{"formula": "NpNi₂Rb₂S₄", "sg": "C2/m, no. 12", "xc": "r2SCAN", "formation energy [eV/atom]": -1.28}
{"formula": "In₃Tl₂RbBr₆", "sg": "C2/m, no. 12", "xc": "r²SCAN+rVV10", "formation energy [eV/atom]": -0.96}
{"formula": "Na2Cu2Si4O11·2H2O", "sg": "P-1", "xc": "r²SCAN+U", "formation energy [eV/atom]": -2.15}
{"formula": "ZnNi₃La₆", "sg": "P2₁/m, no. 11", "xc": "r2SCAN", "formation energy [eV/atom]": -0.18}
{"formula": "PtSc₄Ge₃", "sg": "Pmm2, no. 25", "xc": "r2SCAN", "formation energy [eV/atom]": -0.99}
{"formula": "C₂H₅KN₃O₄PS", "sg": "P1̄, no. 2", "xc": "r²SCAN+rVV10", "formation energy [eV/atom]": -0.97}
{"formula": "FePd12Pt3", "sg": "P4/mmm", "xc": "r2SCAN", "formation energy [eV/atom]": -0.06}
{"formula": "Ni₉Mg₂Y", "sg": "R3̄m, no. 166", "xc": "r2SCAN", "formation energy [eV/atom]": -0.23}
{"formula": "Cu₆AsSe₂", "sg": "C2/c, no. 15", "xc": "r2SCAN", "formation energy [eV/atom]": -0.04}
{"formula": "Hg₂LiNaCl₆", "sg": "R3̄, no. 148", "xc": "r²SCAN+rVV10", "formation energy [eV/atom]": -1.33}
{"formula": "ScGaAl", "sg": "P63/mmc", "xc": "r2SCAN", "formation energy [eV/atom]": -0.57}
{"formula": "ZnMg₃Ba", "sg": "P6₃/mmc, no. 194", "xc": "r2SCAN", "formation energy [eV/atom]": -0.03}